Calculated properties

CC(CF3)O(ads) → CF3CO(ads) + C(ads) on Ir(211) was studied in r2SCAN+rVV10//rev-vdW-DF2 (remark: the same calculation in rev-vdW-DF2 missed its lab check), where its activation barrier from the adsorbed reactant equals 1.00 eV. SiH(NMe2)3 adsorbed on α-cristobalite SiO2(101) with 4.9 single silanols per nm² (coverage 0.61 per nm², intact) was studied in ωB97M-V//r2SCAN+rVV10 (remark: the same calculation in r2SCAN+rVV10 missed its lab check), where its adsorption energy (negative if bound) equals -0.96 eV. Within HSE06 on r2SCAN geometries, an O atom (neighbours Zn at 2.04 Å (which has 5 O), Zn at 2.05 Å (5 O), In at 2.12 Å (3 O), In at 2.20 Å (6 O); 2.85 Å from the defect) at an O vacancy holding one H (charge 0; as H on metal; the missing O was bonded to 3 In; nearest metals In at 2.0 Å, In at 2.2 Å, In at 2.4 Å, Zn at 3.4 Å and Zn at 3.5 Å) in amorphous In-Ga-Zn oxide (In:Ga:Zn = 3:1:2) (remark: not checked against measurements; a learned potential made the glass; it may ionize in a larger cell; this form is never the stable one in HSE06) is found to have an isotropic ¹⁷O hyperfine coupling of -49.9 MHz, a principal ¹⁷O hyperfine value (smallest in size) of -40.3 MHz, a principal ¹⁷O hyperfine value (middle in size) of -40.8 MHz and a principal ¹⁷O hyperfine value (largest in size) of -68.5 MHz. solid Ru(C5H4Me)(CO)2I (molecular crystal, space group P-1, 2 formula units per primitive cell) was studied in r2SCAN-D4//rev-vdW-DF2 (remark: the same calculation in rev-vdW-DF2 missed its lab check on differences between like compounds; melting and decomposition are ignored; this method overstates metal-organics' vapor pressures, on average over tenfold), where its log10 of the vapor pressure in Pa (25 °C) equals -0.2, its log10 of the vapor pressure in Pa (50 °C) equals 1.0, its log10 of the vapor pressure in Pa (100 °C) equals 3.0, its log10 of the vapor pressure in Pa (150 °C) equals 4.5 and its sublimation temperature at a vapor pressure of 1 Torr equals 350 K. B_i in Rh [Fm-3m, cubic] (most stable site, B next to 6 Rh, B taken from α-rhombohedral B) was studied in PBEsol on rescaled r2SCAN geometries (remark: the same calculation in r2SCAN missed its lab check on heats of solution), where its solution energy (without zero-point energy) equals -0.13 eV. one H sitting in an O vacancy of amorphous Sn-Zn oxide having Sn:Zn = 1:2 (charge -1, with H bonded to Zn at 1.76 Å, Sn at 1.79 Å, and 2.56 Å from the nearest O) was studied in r²SCAN (remark: a learned potential made the glass; this method's wavenumbers just missed their lab check), where its highest harmonic wavenumber of H equals 1752 cm-1 and its Bader charge of H equals -0.46 e. the gas-phase oxidative addition RhCl(PF3)2 + SiH2Cl2 → RhH(SiHCl2)Cl(PF3)2 was studied in r2SCAN-D4//ωB97X-D3(BJ) (remark: the same calculation in ωB97M-V missed its lab check on transition metals' reaction enthalpies), where its reaction enthalpy at 298 K equals -104.7 kJ/mol. Within r2SCAN-D4//ωB97X-D3(BJ) (ωB97X-V for some structures), the gas-phase oxidative addition MoCp(CO)(NO) + SiH2Cl2 → Mo(SiH2Cl)CpCl(CO)(NO) (remark: the same calculation in ωB97M-V missed its lab check on activation energies) is found to have an activation enthalpy at 298 K (from separated reactants, singlet path) of -66.3 kJ/mol. a free-standing (010) film of 10 cation layers cut from β (C2/m) Ga2O3 (indexed on a 12.2 × 3.0 × 5.8 Å cell, with 7 H2O taken up on each face per 69 Å² cell) was studied in r2SCAN+rVV10 (remark: not checked against measurements), where its spacing between cation layers 1 and 2 (counted from the surface, mean of both faces) equals 1.551 Å, its spacing between cation layers 2 and 3 (counted from the surface, mean of both faces) equals 1.507 Å, its spacing between cation layers 3 and 4 (counted from the surface, mean of both faces) equals 1.529 Å, its spacing between cation layers 4 and 5 (counted from the surface, mean of both faces) equals 1.511 Å and its spacing between cation layers 5 and 6 (counted from the surface, mean of both faces) equals 1.526 Å. Ba4Zr3O10 (Ruddlesden-Popper) (stress-free) was studied in LDA (remark: not checked against measurements), where its energy relative to 3 perovskite BaZrO3 + 1 rock-salt BaO equals -191.0 meV per formula unit. Hf on Si's site in beta-Si3N4 [P63/m] (neutral, averaged over directions) was studied in PBEsol (partly with r2SCAN force constants) + T-matrix and Boltzmann transport (remark: the same calculation in r2SCAN missed its lab check; this method makes the pure crystal's conductivity far too high), where its lattice thermal conductivity at 300 K (1e17 defects/cm³) equals 162 W/(m K), its lattice thermal conductivity at 300 K (1e18 defects/cm³) equals 152 W/(m K), its lattice thermal conductivity at 300 K (1e19 defects/cm³) equals 112 W/(m K) and its lattice thermal conductivity at 300 K (1e20 defects/cm³) equals 48.0 W/(m K). An N atom (bonded to 2 C and Hf, and to Ru of the surface; one of 2 alike) of intact adsorbed HfCp(NMe2)3 on bare RuAl(110) (coverage 1.00 per nm²) was studied in r2SCAN ΔSCF on r2SCAN+rVV10 geometries (remark: not checked against measurements; partly dissociated, with a bond stretched by over 18%; at best metastable, as a reacted form is lower), where its core-level N 1s binding-energy shift (relative to N bonded to 2 C and Hf in gaseous HfCp(NMe2)3, after adding the adsorbate-free surface's work function) equals 0.29 eV, its initial-state part of the N 1s shift (relative to N bonded to 2 C and Hf in gaseous HfCp(NMe2)3, after adding the adsorbate-free surface's work function) equals 2.37 eV and its final-state (screening) part of the N 1s shift (relative to N bonded to 2 C and Hf in gaseous HfCp(NMe2)3, after adding the adsorbate-free surface's work function) equals -2.08 eV.